First-principles data

| crystal | symmetry | system | theory | remark | result |
|---|---|---|---|---|---|
| Sc4PdAg3(110) surface | #123 | 11.8 Å film | optB88-vdW | doubtful: it includes the strain energy of another functional's geometry | surface energy σ 1.30 J/m2 |
| WAs2 | #12 | substitutional bismuth impurity at the arsenic site (8-fold site), 1 in 24 | vdW-DF-cx | doubtful: it includes the strain energy of another functional's geometry | substitution energy 1.54 eV |